DFT results

## monoclinic HfO₂, pair made of silicon replacing hafnium and strontium replacing hafnium, charge -1, spin 1/2, about C1 symmetry, nucleus: Sr with 7 O at 2.27 to 2.61 Å, part of the defect, 4.41 Å from the atom with the most spin
r²SCAN on HSE06 geometries results
remark: this charge is never the stable one
net spin on the atom (in its Voronoi cell): 0.005 electrons